## InPt2Cr (space group P4/mmm)
AM05 results
magnetization M: 0.00 μB per atom